DFT results

optB88-vdW gives monoclinic CsC2N5 (C2/c) (remark: doubtful: it includes the strain energy of another functional's geometry) an energy of formation of -0.02 eV per atom.

GGA-PBEsol predicts that MgZnGaPN4 (Pc) has an energy of formation of -0.72 eV per atom.

GGA-PBEsol gives the (001) surface plane of monoclinic Ni2AuCu8 (C2/m) (d_slab = 16.5 Å) a density of states within about 0.2 eV of the Fermi level of 0.474 states/eV per atom.

r²SCAN predicts that a nickel-on-copper substitution (NiCu) in tetragonal AgCuHgGeS4 (I-4) (1 in every 4 substituted) has a lattice constant a of 5.629 Å, a lattice constant c of 10.80 Å, a mean distance from the doped site to its 4 nearest neighbours of 2.237 Å and a change in volume per atom of -0.140 %.

HISS predicts that the (001) surface plane of monoclinic CsHgBrI2 (P2_1/m) (d_slab = 8.2 Å) has an electron affinity of 3.01 eV.

DD-RSH-CAM predicts that tetragonal Ag2HgBr4 (I-42m) has a calculated widest gap near the Fermi level of 3.867 eV and a calculated gap between filled and empty levels of 3.867 eV.

GGA-PBEsol predicts that a manganese-on-titanium substitution (MnTi) (12-fold site) in tetragonal Ti5Te4 (I4/m) (6.67% Mn doping) has a lattice constant a of 10.02 Å, a lattice constant c of 3.679 Å, a mean distance from the doped site to its 12 nearest neighbours of 2.868 Å and a change in volume per atom of -0.610 %.

r²SCAN gives orthorhombic Zr2TiRh3 (Immm) a density of states within about 0.4 eV of the Fermi level of 0.513 states/eV per atom.

HSE gives a neutral zinc monovacancy (VZn) (next to 2 Mg, 1 Ni and 9 Zn) in triclinic MgNiZn11 (P-1) (calculated in a cell of 26 atoms) a density of states within about 0.4 eV of the Fermi level of 0.244 states/eV per atom.

HSE predicts that the (100) surface of NaAuO2 (Cmcm) (9.0 Å film) has a mean distance to the nearest neighbour of 2.073 Å, a distance between the film's outermost nuclei of 7.320 Å and a shortest distance between two atoms of 1.983 Å.

r2SCAN+rVV10 predicts that a chlorine-on-oxygen substitution (ClO) (site 2 of 3) in yavapaiite-type BaZrP2O8 (1 in every 32 substituted) has a substitution energy of 4.49 eV.

r²SCAN predicts that cubic Sr6HfO8 (Fm-3m) has a shear modulus (Hill average) of 59.56 GPa, a Young's modulus (Hill average) of 147.6 GPa, an elastic constant C11 of 179.3 GPa, an elastic constant C12 of 51.92 GPa, an elastic constant C44 of 56.96 GPa and a Poisson's ratio (Hill average) of 0.239.

DFT-LDA gives a two-dimensional structure of monoclinic NbWSnS6 (Cm) (1 layer thick) a calculated band gap of 0.00 eV.

r²SCAN predicts that the (001) surface plane of triclinic Mo2RuTe4 (P-1) (d_slab = 14.1 Å) has an electron affinity of 4.71 eV.

HSE predicts that a neutral platinum-on-tin antisite defect (PtSn) (next to 6 Pd and 3 Pt) in trigonal PdPtSn (P31m) (supercell size: 27 atoms, reference: pure elements) (remark: doubtful: it includes the strain energy of another functional's geometry) has a defect formation energy of 2.48 eV.

BEEF-vdW predicts that the (10-10) surface plane of hexagonal Nb2PtAl3 (P6_3/mmc) (d_slab = 4.5 Å) has a density of states within about 0.2 eV of the Fermi level of 1.018 states/eV per atom.

vdW-DF2 predicts that Cu4MnTe4 (I-42m) has a density of states within about 0.4 eV of the Fermi level of 0.403 states/eV per atom, a spin polarisation near the Fermi level of 49.20 % and a largest spin moment on one atom of 3.288 μB.

MACE-MPA-0 (machine-learned potential) gives monoclinic Sc2PSb (C2/m) a highest zone-centre vibration of the computed cell of 307.9 cm⁻¹.

r2SCAN+D3(BJ)-ATM gives a sheet of HfSn4S9Se (Cm) (1 layer) a mean electron mass of 0.83 electron masses.

HSE12s predicts that a niobium-on-vanadium substitution (Nb_V) in CsCl-type VRu (1 in every 16 substituted) has a density of states within about 0.4 eV of the Fermi level of 0.680 states/eV per atom.

r²SCAN predicts that the (010) surface plane of orthorhombic Hg3STe2 (Imm2) (d_slab = 13.4 Å) has an ionization potential of 5.10 eV.

r²SCAN gives a tin-on-iron substitution (SnFe) in monoclinic Rb3FeO3 (C2/m) (1 in every 6 substituted) a net spin moment of the cell of 4 μB and a largest spin moment on one atom of 3.683 μB.

r²SCAN gives hexagonal NiSn (P6/mmm) a lattice constant a of 5.261 Å, a lattice constant c of 4.268 Å, a density of 8.640 g/cm³, a mean distance to the nearest neighbour of 2.621 Å and a shortest distance between two atoms of 2.619 Å.

HSE gives YLuNi2In4 (Amm2) an energy of formation of -0.53 eV per atom.